Computed values

Q: What does r2SCAN on HSE06 geometries give for Te_P-V_P in zinc blende gallium(III) phosphide (charge +1, spin 1/2, about C1 symmetry, nucleus: Te with 4 Ga at 2.62 to 2.89 Å, part of the defect, 4.24 Å from the atom with the most spin) (remark: this charge is never the stable one; the isotropic part lacks core polarization; in a test radical the isotropic part was over 25% off the all-electron value)?
A: The isotropic ¹²⁵Te hyperfine coupling a is -135 MHz and the axial ¹²⁵Te hyperfine coupling b (A∥ = a + 2b) is -14.6 MHz.